Simulation summary

TASK run on oxygen vacancy with an added nitrogen atom near the interface of monoclinic HfO2(001) deposited on amorphous SiO2, d = 0.8 Å from interface 2 into m-HfO2 (remark: one site in one model; the same calculation in HSE06 missed its lab check) finished: Fermi level above the monoclinic HfO2 VBM at which charge states +1 and -1 have equal formation energy = 1.84 eV